Computed values

Formula; Space group; Theory; Aggregate shear-wave velocity VS [km/s]; ΘD (elastic) [K]
cubic Mg₃CdPt₄In₄; P4̄3m, No. 215; PET-OMAD-S (machine-learned potential); 1.492; 182.1
tetragonal Ni₂InSn; P4/mmm, No. 123; PBEsol; 1.880; 255.5
rhombohedral Ga₇AlAs₇P; R3m, No. 160; PBEsol; 2.968; 348.0
monoclinic Cd₃Nb₂O₈; C2/m, No. 12; PBEsol; 2.379; 329.4
tetragonal Ca₄Mg₄Sn₃Ge; I4mm, No. 107; PBEsol; 2.806; 312.5
triclinic Cu₂In₂STe₂Se; P1, No. 1; PBEsol; 1.961; 221.8
orthorhombic Sc₂Ni₃Rh₃B₄; Cmmm, No. 65; PBEsol; 4.034; 594.4
cubic Mg₄ZnCd₃In₄; P4̄3m, No. 215; PET-OMat-S (machine-learned potential); 1.489; 171.0
Ba4PI4Br; C2/m; PBEsol; 1.241; 116.8
cubic TaNb₃Ni₄Ga₄; P4̄3m, No. 215; SevenNet-l3i5 (machine-learned potential); 1.729; 233.4
monoclinic BeCdHgS₃; Cm, No. 8; PBEsol; 2.142; 260.5
tetragonal CuAgCdSnS₄; I4̄, No. 82; MACE-MPA-0 (machine-learned potential); 1.906; 223.2
monoclinic K₃RbCu₂Sb₂; Pm, No. 6; r²SCAN; 1.500; 155.1
triclinic RbCdYBrCl₅; P1, No. 1; PET-MAD-S 1.6 (machine-learned potential); 1.385; 143.0
cubic ordered Mg₀.₂₅Cd₀.₇₅Se; P4̄3m, No. 215; PET-OMAD-S (machine-learned potential); 1.659; 184.2
orthorhombic CoRh₂Ni₃Zn₆; Immm, No. 71; MACE-MPA-0 (machine-learned potential); 2.362; 338.4